{"compound": "clean Si(001)-2×1, strained by +3.0% in its plane", "system": "reaction SiH3CH3(g) → SiH2CH3* + H* (dissociative adsorption) at the two atoms of one dimer (bare Si and bare Si), 2.51 nm² cell", "method": "rev-vdW-DF2//r²SCAN+rVV10", "remark": "not checked against measurements", "precursor-state adsorption energy before reaction (negative = bound) [eV]": -0.57, "reaction energy with the separated reactants as the zero of energy, to the product [eV]": -2.17}
{"compound": "hydroxylated (101) surface of α-cristobalite SiO₂, 4.9 OH nm⁻², all single silanols", "system": "reaction Al-O-H* + HfCl4 → Al-O-HfCl3* + HCl (next cycle's ligand exchange; following O-H* + AlMe3 → O-AlMe2* + CH4 and then O-AlMe2* + H2O → O-AlMe(OH)* + CH4 and then O-AlMe(OH)* + H2O → O-Al(OH)2* + CH4; the grafted Al is bonded to one O and one OH of the surface), lateral cell area of 1.63 nm²", "method": "HSE06-D3(BJ)//r²SCAN+rVV10", "remark": "not checked against measurements", "precursor-state adsorption energy before reaction (negative = bound) [eV]": -1.83, "reaction energy ΔE, separated reactants → separated products [eV]": -0.47, "best-site reaction energy including product desorption, from separated reactants to separated products (best of the sites found) [eV]": -0.72, "reaction energy ΔE, separated reactants → adsorbed products (before desorption) [eV]": -0.73, "energy cost of desorbing the gaseous product from the surface [eV]": 0.26}